Calculated properties

[DFT-PBE] ordered LiTa₀.₅Nb₀.₅O₃ (#146): formation energy referenced to the R3c phases of LiNbO₃ and LiTaO₃ = 3.133 meV per atom